{"formula": "FeCoPd2", "sg": "I4/mmm", "case": "neutral Fe vacancy, 32-atom cell", "xc": "DFT (r2SCAN)", "average nearest-neighbor outward relaxation at the defect site [Å]": -0.001, "maximum host-atom displacement [Å]": 0.093}
{"formula": "TaSnPt2Se8", "sg": "Pm, No. 6", "case": "neutral Ta(i), vs. pure elements, 24 atoms/cell", "xc": "rev-vdW-DF2", "E_f [eV]": 0.5}
{"formula": "Ba2LaAg6", "case": "thin (10-10)-oriented layer, approximately 7 Å in thickness, {11-20}-oriented in the parent hexagonal frame, gold in place of the outermost silver", "xc": "DFT (LDA)", "work function [eV]": 3.2}
{"formula": "CuAlSTe", "sg": "I212121, No. 24", "case": "Sn(Al), substituted fraction x = 1/8", "xc": "DFT (PBEsol)", "calculated energy gap between occupied and unoccupied states [eV]": 0.000}
{"formula": "Rb2VMnF6", "sg": "Fm-3m, No. 225", "case": "Ti(V), substituted fraction x = 1/4", "xc": "DFT (PBEsol)", "substitution energy [eV]": -0.8}
{"formula": "AlBiV2O8", "sg": "P-1", "xc": "PBE0", "calculated E_gap [eV]": 3.8}
{"formula": "Mg3In2Ga", "sg": "Cmmm", "case": "(010) surface, 20.4 Å film", "xc": "HSEsol", "calculated E_gap [eV]": 0.0}
{"formula": "Ca2AgCu2", "sg": "C2/c", "case": "(010) surface, 8.4 Å film", "xc": "PET-MAD-S 1.6 (machine-learned potential)", "surface energy [J m-2]": 0.9}
{"formula": "ordered Zr0.5Ti0.5As", "sg": "P-3m1, No. 164", "case": "(11-20) slab, 3.7 Å thick film", "xc": "DFT (PBEsol)", "surface energy [J m-2]": 1.2}
{"formula": "KTl2Br3", "sg": "Immm, No. 71", "case": "(010) slab, 9.8 Å thick film", "xc": "hybrid DFT (HSE06)", "calculated E_gap [eV]": 4.1}
{"formula": "SrCu2O3", "sg": "Cmmm, No. 65", "case": "Sc(Cu), substituted fraction x = 1/12", "xc": "PET-OMAD-S (machine-learned potential)", "substitution energy [eV]": -5.8}
{"formula": "Ti2Co", "sg": "I4/mmm, No. 139", "case": "(001) slab, 9.5 Å thick film", "xc": "DFT (r2SCAN)", "remark": "doubtful", "work function [eV]": 3.8}
{"formula": "KAuSe", "sg": "Cmcm, No. 63", "case": "Hg(Au), substituted fraction x = 1/8", "xc": "DFT (r2SCAN)", "total spin magnetic moment of the cell [Bohr magnetons]": 1, "maximum spin magnetic moment on a single atom [Bohr magnetons]": 0.213}
{"formula": "ordered Ba0.5Sr0.5Tl2S2", "sg": "P2/m, No. 10", "xc": "r²SCAN+rVV10", "remark": "doubtful", "electron effective mass [m_0]": 0.50}
{"formula": "SrLaNSe", "sg": "Pca21", "xc": "hybrid DFT (HSE06)", "calculated E_gap [eV]": 2.5}
{"formula": "Ti2Ta2Ru3Cu", "sg": "R3m", "case": "(11-20) surface, 6.6 Å film", "xc": "DFT (PBEsol)", "surface energy [J m-2]": 2.4}
{"formula": "V3Mn2Al2", "sg": "R-3m, No. 166", "case": "neutral v(Al), vs. pure elements, 28 atoms/cell", "xc": "PET-OMat-S (machine-learned potential)", "E_f [eV]": 3.5}
{"formula": "wolframite InTaO4", "sg": "P2/c, No. 13", "case": "Ge(Ta), substituted fraction x = 1/4", "xc": "DFT (r2SCAN)", "a-axis lattice constant [Å]": 4.798, "lattice parameter b [Å]": 5.760, "c lattice constant [Å]": 5.152, "average distance from the dopant site to its 6 nearest neighbors [Å]": 1.909, "per-atom volume change ΔV/V0 [%]": -1.901}
{"formula": "Pd5Ag4", "sg": "I4/mmm, No. 139", "case": "(100) slab, 4.2 Å thick film", "xc": "DFT (PBEsol)", "surface energy [J m-2]": 1.7}
{"formula": "trirutile MgBi2O6", "case": "S(O) (site 1 of 2), substituted fraction x = 1/24", "xc": "DFT (r2SCAN)", "a-axis lattice constant [Å]": 4.908, "c lattice constant [Å]": 9.823, "average distance from the dopant site to its 3 nearest neighbors [Å]": 2.431, "per-atom volume change ΔV/V0 [%]": 3.361}
{"formula": "TaPd6Te", "sg": "P4/mmm, No. 123", "case": "neutral Pd(Te), vs. pure elements, 32 atoms/cell", "xc": "hybrid DFT (HSE06)", "remark": "doubtful: it includes the strain energy of another functional's geometry", "E_f [eV]": 0.5}
{"formula": "Ba3ZrTi2O9", "sg": "P-3m1, No. 164", "xc": "revM06", "calculated maximum gap around the Fermi energy [eV]": 5.654, "calculated energy gap between occupied and unoccupied states [eV]": 5.654}
{"formula": "Ti2Nb3Ge3", "sg": "P63/mcm, No. 193", "case": "Zr(Ti), substituted fraction x = 1/8", "xc": "DFT (r2SCAN)", "near-Fermi-level density of states (DOS, window half-width ≈ 0.4 eV) [states/eV per atom]": 0.834}
{"formula": "Zr3Ti4As4", "sg": "Immm, No. 71", "case": "neutral V(Zr) (11-fold site), vs. pure elements, 33 atoms/cell", "xc": "r²SCAN+D3(BJ)", "E_f [eV]": 2.9}